Computed values

formula  symmetry  method  result
rhombohedral SrSn<sub>2</sub>As<sub>2</sub>  R-3m, rhombohedral  r2SCAN+rVV10  d<sub>NN</sub>(Sn–As) 2.79 Å; d<sub>NN</sub>(Sr–As) 3.14 Å
monoclinic Cu2SiS3  Cc  r2SCAN  d<sub>NN</sub>(Si–S) 2.10 Å; d<sub>NN</sub>(Cu–S) 2.26 Å
tetragonal LaAg<sub>8</sub>Zn<sub>4</sub>  I4/mmm, tetragonal  r2SCAN  Zn–Zn nearest-neighbor distance 2.60 Å; d<sub>NN</sub>(Ag–Zn) 2.70 Å; Ag–Ag nearest-neighbor distance 2.81 Å; d<sub>NN</sub>(La–Ag) 3.30 Å
SrMnIrO6  P312  r2SCAN+U  d<sub>NN</sub>(Mn–O) 1.90 Å; d<sub>NN</sub>(Ir–O) 1.93 Å; d<sub>NN</sub>(Sr–O) 2.51 Å
Bi3SnO7  C2221  r2SCAN  d<sub>NN</sub>(Sn–O) 2.04 Å; d<sub>NN</sub>(Bi–O) 2.22 Å
SrLaAlO4  I4mm  r2SCAN  d<sub>NN</sub>(Al–O) 1.89 Å; d<sub>NN</sub>(La–O) 2.45 Å; d<sub>NN</sub>(Sr–O) 2.47 Å
4H-BaRhO<sub>3</sub>  -  r2SCAN  d<sub>NN</sub>(Rh–O) 1.99 Å; d<sub>NN</sub>(Ba–O) 2.87 Å
monoclinic SiCl<sub>3</sub>  C2/m, monoclinic  r2SCAN+rVV10  d<sub>NN</sub>(Si–Cl) 2.03 Å
alpha-GaO(OH)  Pnma  r2SCAN  d<sub>NN</sub>(O–H) 1.00 Å; d<sub>NN</sub>(Ga–O) 1.93 Å
cubic Mn<sub>4</sub>P<sub>6</sub>ON<sub>12</sub>  I-43m, cubic  r2SCAN  d<sub>NN</sub>(P–N) 1.63 Å; d<sub>NN</sub>(Mn–O) 2.08 Å
monoclinic LaBiO<sub>3</sub>  C2/c, monoclinic  r2SCAN  d<sub>NN</sub>(Bi–O) 2.10 Å; d<sub>NN</sub>(La–O) 2.38 Å
betaII-Li<sub>2</sub>ZnSiO<sub>4</sub>  -  r2SCAN  d<sub>NN</sub>(Si–O) 1.63 Å; d<sub>NN</sub>(Li–O) 1.92 Å; d<sub>NN</sub>(Zn–O) 1.97 Å
tetragonal SrBiSe<sub>2</sub>F  P4/nmm, tetragonal  r2SCAN+rVV10  d<sub>NN</sub>(Sr–F) 2.49 Å; d<sub>NN</sub>(Bi–Se) 2.62 Å
NaTl2MoF6  Fm-3m  r2SCAN+U  d<sub>NN</sub>(Mo–F) 2.06 Å; d<sub>NN</sub>(Na–F) 2.24 Å; d<sub>NN</sub>(Tl–F) 3.05 Å
rhombohedral Sb<sub>2</sub>TeSe<sub>2</sub>  R-3m, rhombohedral  r2SCAN+rVV10  d<sub>NN</sub>(Sb–Se) 2.81 Å; d<sub>NN</sub>(Sb–Te) 3.15 Å
sibirskite (CaBO<sub>2</sub>(OH))  -  r2SCAN  d<sub>NN</sub>(H–O) 1.01 Å; d<sub>NN</sub>(B–O) 1.36 Å; d<sub>NN</sub>(Ca–O) 2.32 Å
monoclinic LiSmO<sub>2</sub>  P2<sub>1</sub>/c, monoclinic  r2SCAN  d<sub>NN</sub>(Li–O) 1.88 Å; d<sub>NN</sub>(Sm–O) 2.34 Å
rhombohedral Pd<sub>3</sub>Tl<sub>2</sub>Se<sub>2</sub>  R-3m, rhombohedral  r2SCAN  d<sub>NN</sub>(Pd–Se) 2.46 Å; d<sub>NN</sub>(Pd–Tl) 2.92 Å
benitoite-type BaTiSi<sub>3</sub>O<sub>9</sub>  -  r2SCAN  d<sub>NN</sub>(Si–O) 1.61 Å; d<sub>NN</sub>(Ti–O) 1.95 Å; d<sub>NN</sub>(Ba–O) 2.77 Å
YbPb  P4/mmm  r2SCAN  d<sub>NN</sub>(Yb–Pb) 3.36 Å
trigonal MgInGaF<sub>6</sub>  P312, trigonal  r2SCAN  d<sub>NN</sub>(Ga–F) 1.90 Å; d<sub>NN</sub>(Mg–F) 1.99 Å; d<sub>NN</sub>(In–F) 2.76 Å
triclinic Cs<sub>3</sub>MnO<sub>3</sub>  P-1, triclinic  r2SCAN+U  d<sub>NN</sub>(Mn–O) 1.86 Å; d<sub>NN</sub>(Cs–O) 2.84 Å
rhombohedral ordered Hg<sub>0.5</sub>Cd<sub>0.5</sub>S  R3m, rhombohedral  r2SCAN+rVV10  d<sub>NN</sub>(Cd–S) 2.53 Å; d<sub>NN</sub>(Hg–S) 2.55 Å
orthorhombic Sr<sub>2</sub>ZrO<sub>4</sub>  Pbam, orthorhombic  r2SCAN  d<sub>NN</sub>(Zr–O) 2.07 Å; d<sub>NN</sub>(Sr–O) 2.49 Å